First-principles data

According to DFT (r2SCAN), Al1 Co3 Fe2 (Cmmm) has a bulk elastic modulus of 205 GPa. At the DFT (r2SCAN) level, Fe13 Pt3 (Amm2) shows a formation energy from the elements of -0.14 eV atom⁻¹. At the DFT-PBEsol level, Ag6 Ca1 Si2 (P4/mmm) shows a shear modulus μ of 31 GPa and a Young's modulus of 84 GPa. According to DD-RSH-CAM with spin-orbit coupling, Ga2 Si1 Te1 (I-42d) has a theoretical difference between the lowest direct and fundamental band gaps (E_dir − Eg) in DD-RSH-CAM of 0.13 eV. According to r2SCAN+U, Fe2GaO2(BO3) (Pbam) has a bulk elastic modulus of 177 GPa. According to r2SCAN+rVV10, magnesium tetraboride (Pnma) has an elongation ratio of the Wulff shape of 1.001, an equilibrium morphology flatness of 1.24, a largest {hkl} Wulff area fraction of 31 %, an average surface energy of the equilibrium crystal shape of 2.30 J/m², a formation energy of a 5 nm nanoparticle of -0.012 eV atom⁻¹ and a sphericity of the Wulff shape of 0.95. At the G₀W₀@r2SCAN level, dimagnesium silicide (Fm-3m) (start: r²SCAN) shows a smallest direct quasiparticle gap from G0W0 on top of r2SCAN of 2.67 eV and an offset of the smallest direct gap above the band gap in G0W0 starting from r2SCAN of 1.90 eV. In the lab, it shows a smallest direct gap of 2.17 eV. According to DFT (r2SCAN), the (100) surface of CaBi4O9 (Cmc21) has an E_surf of 0.82 J/m².